{"formula": "IrPtGa4", "sg": "I41/amd", "xc": "r2SCAN meta-GGA", "Im ε_inter at ħω = 3 eV": 9.0, "Im ε_inter at ħω = 5 eV": 4.1}
{"formula": "Y4GaN2S", "sg": "P-6m2", "xc": "r2SCAN meta-GGA", "shortest Y–N distance [Å]": 2.41, "shortest Y–S distance [Å]": 2.80, "shortest Y–Ga distance [Å]": 3.06}